Computed values

We ran ωB97M-V/SMD//B3LYP-D4 on the first transition state in the aqueous cleavage of the Si-Si bond of SiH2-SiH2 in the ring SiH2(SiH2)5 (a cluster model of amorphous silicon) by F⁻ (3 further explicit waters, etchant at 1 mol/L, associative path; at this point: Si-F forms) and found that its Si-Si Wiberg bond order (bond to the leaving group) is 0.98, its intrinsic atomic orbital charge on the central Si is 0.42 e, its intrinsic atomic orbital charge on the leaving Si is 0.19 e and its Si-F Wiberg bond order (forming bond) is 0.18. We ran ωB97M-V/SMD//B3LYP-D4 on the third intermediate in the aqueous cleavage of the Si-Si bond of SiF3-SiH2F (a cluster model of silicon) by HF2⁻ (3 further explicit waters, etchant at 1 mol/L, associative path; at this point: adduct) and found that its Si-Si Wiberg bond order (bond to the leaving group) is 0.78, its intrinsic atomic orbital charge on the central Si is 1.71 e and its intrinsic atomic orbital charge on the leaving Si is 0.67 e. When the first intermediate (INT1) of the HF₂⁻-induced Si-Si bond cleavage in SiH₂(SiH₃)-SiH₃ (silicon cluster model) in water (no further explicit waters, etchant at 1 mol/L, associative path; at this point: adduct) is calculated with ωB97M-V/SMD//B3LYP-D4, the Si-Si Wiberg bond order (bond to the leaving group) is 0.96, the intrinsic atomic orbital charge on the central Si is 0.56 e, the intrinsic atomic orbital charge on the leaving Si is 0.35 e and the Si-F Wiberg bond order (new bond) is 0.38. When the second intermediate in the aqueous cleavage of the Si-Si bond of SiH(SiH3)2-SiH3 (a cluster model of silicon) by F⁻ (1 further explicit water, etchant at 1 mol/L, associative path; at this point: with the bond broken and a new group on the center) is calculated with ωB97M-V/SMD//B3LYP-D4, the Si-Si Wiberg bond order (bond to the leaving group) is 0.07, the intrinsic atomic orbital charge on the central Si is 0.69 e, the intrinsic atomic orbital charge on the leaving Si is -0.21 e and the Si-F Wiberg bond order (new bond) is 0.54. We ran ωB97M-V/SMD//B3LYP-D4 on the second transition state in the aqueous cleavage of the Si-Si bond of Si(OH)F-Si on an edge of a ten-atom cage cut from silicon and capped with H, as on a (100) face (a cluster model of silicon) by OH⁻ with N(CH3)4⁺ (3 further explicit waters, etchant at 1 mol/L, its parts already together, associative path; at this point: Si-Si breaks) and found that its Si-Si Wiberg bond order (bond to the leaving group) is 0.31, its intrinsic atomic orbital charge on the central Si is 1.49 e and its intrinsic atomic orbital charge on the leaving Si is -0.36 e. We ran ωB97M-V/SMD//B3LYP-D4 on the Si(SiH₃)₂F-SiH₃ silicon model cluster at the second transition state of aqueous H₂SO₅ oxidation of its Si-Si bond (3 further explicit waters, etchant at 1 mol/L, its parts already together, multistep oxidation; at this point: Si-O forms, Si-Si breaks, O-O breaks and H transfer) and found that its Si-Si Wiberg bond order (bond to the leaving group) is 0.77, its intrinsic atomic orbital charge on the central Si is 0.70 e and its intrinsic atomic orbital charge on the leaving Si is 0.38 e. We ran ωB97M-V/SMD//B3LYP-D4 on the first transition state in the aqueous oxidation of the Si-Si bond of SiF2-Si on an edge of a ten-atom cage cut from silicon and capped with H, as on a (100) face (a cluster model of silicon) by H2O2 with NH3 (3 further explicit waters, etchant at 1 mol/L, its parts already together, multistep oxidation; at this point: Si-O forms and 2 H transfers) and found that its Si-Si Wiberg bond order (bond to the leaving group) is 0.91, its intrinsic atomic orbital charge on the central Si is 1.21 e, its intrinsic atomic orbital charge on the leaving Si is -0.01 e and its Si-O Wiberg bond order (forming bond) is 0.36. We ran ωB97M-V/SMD//B3LYP-D4 on the second transition state in the aqueous oxidation of the Si-Si bond of SiH3-SiH3 (a cluster model of silicon) by HO2⁻ (2 further explicit waters, etchant at 1 mol/L, multistep oxidation; at this point: Si-O forms, Si-Si breaks and O-O breaks) and found that its Si-Si Wiberg bond order (bond to the leaving group) is 0.70, its intrinsic atomic orbital charge on the central Si is 0.32 e, its intrinsic atomic orbital charge on the leaving Si is 0.66 e and its Si-O Wiberg bond order (forming bond) is 0.19. We ran ωB97M-V/SMD//B3LYP-D4 on the first transition state of silicon wet etching by OH⁻, modelled as aqueous cleavage of the Si-Si bond of the cluster SiH₂(SiH₃)-SiH₃ (no further explicit waters, etchant at 1 mol/L, associative path; at this point: Si-O forms) and found that its Si-Si Wiberg bond order (bond to the leaving group) is 1, its intrinsic atomic orbital charge on the central Si is 0.21 e, its intrinsic atomic orbital charge on the leaving Si is 0.40 e and its Si-O Wiberg bond order (forming bond) is 0.04. When the second transition state in the aqueous cleavage of the Si-Si bond of SiF2-Si on an edge of a ten-atom cage cut from silicon and capped with H, as on a (100) face (a cluster model of silicon) by OH⁻ with N(CH3)4⁺ (3 further explicit waters, etchant at 1 mol/L, its parts already together, associative path; at this point: Si-Si breaks) is calculated with ωB97M-V/SMD//B3LYP-D4, the Si-Si Wiberg bond order (bond to the leaving group) is 0.10, the intrinsic atomic orbital charge on the central Si is 1.61 e and the intrinsic atomic orbital charge on the leaving Si is -0.43 e. When the first intermediate in the aqueous cleavage of the Si-Si bond of Si(NH2)3-SiH3 (a cluster model of silicon-rich nitride) by F⁻ (3 further explicit waters, etchant at 1 mol/L, associative path; at this point: adduct) is calculated with ωB97M-V/SMD//B3LYP-D4, the Si-Si Wiberg bond order (bond to the leaving group) is 0.85, the intrinsic atomic orbital charge on the central Si is 1.45 e, the intrinsic atomic orbital charge on the leaving Si is 0.23 e and the Si-F Wiberg bond order (new bond) is 0.39. When TS-1 of Si-Si bond breaking by HF in the silicon model cluster Si(SiH₃)(OH)₂-SiH₃ in aqueous solution (2 further explicit waters, etchant at 1 mol/L, associative path; at this point: Si-F forms and 2 H transfers) is calculated with ωB97M-V/SMD//B3LYP-D4, the Si-Si Wiberg bond order (bond to the leaving group) is 0.92, the intrinsic atomic orbital charge on the central Si is 1.12 e, the intrinsic atomic orbital charge on the leaving Si is 0.33 e and the Si-F Wiberg bond order (forming bond) is 0.31.